ordered Ti₀.₅Hf₀.₅Ta₀.₅Nb₀.₅O₄ [P1̄] | PBEsol+U (remark: doubtful) | volume per atom 11.8 Å³ per atom
gallium monophosphide, (110) surface plane, film 17.3 angstroms in thickness | HSE06@PBE | calculated smallest direct gap 2.397 eV [lab value: bulk GaP (F-43m): smallest direct gap 2.76 eV (E0 transition)]
BiSbTe₃ [R3̄m], atomically thin sheet, 1 monolayer | DFT (LDA) | calculated band-gap energy 0.78 eV
C₄SiTa₃ [P4̄3m] | BLYP | density of states within about 0.4 eV of the Fermi energy 0.583 states/eV per atom
monoclinic HfO2 [P21/c], (010) surface, 10.3 Å film | hybrid DFT (HSE06) (remark: doubtful: the cell's symmetry or starting geometry may have kept it from a lower structure) | ionization potential (IP) 4.58 eV
Hf₃S₄Se₂SnTe₂, atomically thin sheet | DFT (PBE) | formation enthalpy -1.04 eV per atom
magnesium chromate(VI) [I4₁/amd], (110) surface plane, film 9.4 angstroms in thickness | AM05 (remark: doubtful) | electron affinity (EA) 5.46 eV
Al₂Ga₂InN₆Y [Cm] | DFT (PBE) | hole conductivity effective mass (directional harmonic mean) 1.311 m_e | ΔE_mix vs. Cm InGaAlN₃ and Cm YGaAlN₃ 6.239 meV/atom
AgP2 [P21/c], (001) surface, 14.5 Å film | DFT (PBE) | calculated smallest direct gap 0.375 eV
C11b niobium disilicide [I4/mmm], (100) surface plane, film 8.2 angstroms in thickness | DFT (PBEsol) (remark: doubtful: it includes the strain energy of another functional's geometry) | E_surf 2.58 J m-2
HO₂Y [Pmn2₁] | DFT (LDA) | volume per atom 10.8 Å³ per atom
wolframite-type magnesium wolframate, (001) surface plane, film 7.4 angstroms in thickness | DFT (PBEsol) | ionization potential (IP) 6.92 eV